Simulation summary

PET-MAD-S 1.6 (machine-learned potential) run on Ti7NbS8 [P-6m2] finished: E_f = -1.61 eV atom⁻¹
vdW-DF run on NbPt6Sn [P4/mmm] finished: E_f = -0.45 eV atom⁻¹
rev-vdW-DF2 run on CsScTe2 [P63/mmc] (remark: doubtful: it includes the strain energy of another functional's geometry) finished: E_f = -1.32 eV atom⁻¹
PBEsol run on LaSnAgN [No. 63] finished: E_f = -0.27 eV atom⁻¹